We ran PBE on SnSO5 (Pnma) and found that its length of lattice vector a is 11.70 angstrom, its b is 5.434 angstrom, its lattice parameter c is 6.869 angstrom, its mass density is 3.510 g/cc and its mean NN distance is 1.603 angstrom.